Simulation summary

bimolecular gas-phase abstraction step GeH₃ + GeCl₂ → GeH₃Cl + GeCl
functional: r2SCAN-D4 on a saddle from the learned potential OrbMol-v2
remark: not checked against measurements; DFT didn't confirm this saddle
electronic energy of the doublet transition state relative to the separated reactants: -21.8 kJ mol⁻¹

β-Si3N4(0001) with 6.0 NH2 and 6.0 NH per nm², reaction N-H* + HfCl4 → N-HfCl3* + HCl (first ligand exchange), 1.50 nm² cell
functional: HSE06-D3(BJ)//r2SCAN+rVV10
remark: not checked against measurements
adsorption energy before reaction (negative if bound): -1.53 eV

Os (No. 194), F–vacancy complex, F next to 3 Os, including the vacancy's formation, F taken from HF with release of H2
functional: r2SCAN
remark: not checked against measurements
solution energy without ZPE correction: 5.77 eV
E_sol (with ZPE): 5.71 eV

Zr-substituted wurtzite ZnO (cation-site fraction 2.08%) with compensating cation vacancies (cation-site fraction 2.08%), stress-free, one quasi-random Zn46ZrO48 cell, single domain
functional: r2SCAN
remark: not checked against measurements
elastic stiffness constant C11: 197 GPa
elastic stiffness constant C12: 122 GPa
elastic stiffness constant C13: 104 GPa
elastic stiffness constant C33: 197 GPa
elastic stiffness constant C44: 38 GPa

NH₂ adsorbed on Ru(0001) with an Cl precoverage of 5.9 nm⁻², 1.02 nm² cell
functional: r2SCAN+rVV10//rev-vdW-DF2
remark: the same calculation in rev-vdW-DF2 missed its lab check on clean surfaces
formation energy relative to NH₃(g) and H₂(g): -0.54 eV
ΔE_ads relative to the clean surface (positive = weaker adsorption): 0.27 eV

H₂O adsorbed on Rh(111) with an F precoverage of 11.9 nm⁻², 1.01 nm² cell
functional: optB88-vdW//rev-vdW-DF2
remark: the same calculation in rev-vdW-DF2 missed its lab check on clean surfaces
ΔE_ads (negative for stable adsorption): -1.52 eV
ΔE_ads relative to the clean surface (positive = weaker adsorption): -1.00 eV

oxygen interstitial (O_i) in amorphous In-Ga oxide with In:Ga = 3:1, at a site where it rests at charge 0 as a peroxide ion, with O bonded to Ga at 2.04 Å, In at 2.14 Å, and O bonded to In at 2.16 Å, In at 2.32 Å, In at 2.40 Å, Fermi level at the conduction band minimum, against ½O2
functional: HISS
remark: a learned potential made the glass; not checked against measurements, and a related check on crystals missed; one site in one model; includes a lasting rearrangement of the glass
E^f (q = -2): -0.90 eV

MgO (No. 225), Ni_Mg defect, in its lowest form at each charge
functional: DD-r2SCAN
remark: not checked against measurements
V_rel (q = 0): -0.3 Å^3

otherwise adsorbate-free Si(001)-2×1 at −1.5% in-plane strain, reaction SiH3* → SiH2* + H* (decomposition of an adsorbed fragment; the group's H moves to a surface Si atom that is three or more bonds from its site, and its Si atom bonds to a surface Si atom that is two bonds from its site) at the two atoms of one dimer (Si-SiH3 and Si-H), 2.29 nm² cell
functional: RPBE//r2SCAN+rVV10
remark: r2SCAN+rVV10 missed its lab check on barriers; a bare dimer is flat rather than buckled in some state; a spin crossing wasn't calculated; its electronic state is in doubt
E_act: 1.40 eV
reverse barrier height Eb,rev: 1.62 eV

the reaction MoOCl4* → MoCl4* + O* on Si-terminated tetragonal MoSi2(112) precovered with 6.5 CH3 per nm², 1.24 nm² cell
functional: harmonic transition-state theory on optB88-vdW//rev-vdW-DF2
remark: the same calculation in rev-vdW-DF2 missed its lab check on clean surfaces' barriers; the layer has a lower arrangement that the search missed; the saddle has no imaginary mode on a rigid slab; the surface itself rearranges; the layer rearranges into a higher form than its reference, and a lower one may exist; may include a further rebuilding of the surface; any barrier to entering the layer is left out; may be too fast, as any rise to the separated fragments isn't counted
log10 of the reactive sticking probability at 300 °C, assuming no blocking by the layer: -3.1

a-In–Ga–Zn–O with cation ratio In:Ga:Zn = 1:4:1, Zn atom (neighbours O at 1.91, 1.97 and 2.01 Å; H at 1.71 Å; nearest metal Zn at 2.71 Å; 1.71 Å from the defect) at an O vacancy holding one H (charge +1; as H on metal; the missing O was bonded to 1 In, 1 Ga and 2 Zn; nearest metals Zn at 1.9 Å, Zn at 1.9 Å, In at 2.2 Å, Ga at 2.5 Å and Ga at 3.6 Å)
functional: LAK ΔSCF on r2SCAN geometries
remark: not checked against measurements; a learned potential made the glass; without the cell's charged background, about 0.2 eV higher per unit of positive charge
Zn 2p core-level binding energy shift relative to the Zn average in the defect-free film: 0.54 eV

neutral hydrolysis of the Si-O bond of Si(CH₂NH₂)(OH)₂-OSiH₃ in water (cluster model of a low-k film or silane monolayer), 3 further explicit waters, in pure water, associative path
functional: ωB97M-V/C-PCM//B3LYP-D4
remark: this method missed its lab check
G(reactant complex) − G(separated reactants) at 25 °C: 2.7 kJ mol⁻¹
Gibbs free energy difference ΔG at 25 °C of transition state 1 (Si-O formation accompanied by H transfer) with respect to the sum of the isolated reactants: 52.0 kJ mol⁻¹
free energy of the adduct intermediate relative to the isolated reactants at 25 °C: 18.8 kJ mol⁻¹
free energy of the second transition state (Si–O bond breaking) relative to the isolated reactants at 25 °C: 47.7 kJ mol⁻¹
G_rel of the product complex (25 °C, reference: infinitely separated reactants): 6.6 kJ mol⁻¹

polar orthorhombic (Pca21) HfO₂ with Mg on 6.25% of the cation sites and Mo on 6.25% of the cation sites, stress-free, one quasi-random Hf28Mg2Mo2O64 cell, lowest unconstrained path found for polarization reversal in 32 formula units
functional: LDA
remark: not checked against measurements; the saddle is unconfirmed
transition-state energy for polarization switching, relative to the initial polar state: 44.0 meV per formula unit

AuAl₂ (No. 225), silicon diffusing by the vacancy mechanism, on Al's site, paired with a vacancy of Al
functional: optB86b-vdW on r2SCAN geometries
remark: the same calculation in r2SCAN missed its lab check
extrinsic diffusion activation energy (fixed vacancy concentration): 0.86 eV

monoclinic ZrO2 (P21/c), Sc on Zr's site next to a vacancy of O, charge +2, spin 1/2, on the O site with 3 Zr at a mean 2.09 Å, about C1 symmetry, nucleus: Zr with 7 O at 2.03 to 2.27 Å, 2.22 Å from the atom with the most spin
functional: DD-PBE0 on HSE06 geometries
remark: the isotropic part is numerically unsure by about 3 MHz; the isotropic part lacks core polarization
a_iso(⁹¹Zr): 5.80 MHz

C (No. 227), Pd_C defect, charge 0, spin 1, about C3v symmetry, nucleus: C with 3 C at 1.48 to 1.51 Å and 1 Pd at 1.86 Å, 1.86 Å from the atom with the most spin, mean of 3 alike
functional: PBEsol on HSE06 geometries
isotropic ¹³C hyperfine coupling constant: 10.9 MHz
dipolar part of the ¹³C hyperfine interaction, (A∥ − A_iso)/2: 17.7 MHz
atomic spin population (Voronoi partitioning): 0.291 electrons